Simulation summary

| Compound | Symmetry | Method | EFG Vzz (Co) [×10²¹ V/m²] | Quadrupole asymmetry parameter for cobalt | Magnitude of CQ(Co) [MHz] | Highest pure quadrupole resonance frequency of cobalt [MHz] |
|---|---|---|---|---|---|---|
| Zn5Co | Cmmm, orthorhombic | r2SCAN | 7.58 | 0.27 | 77.0 | 16.4 |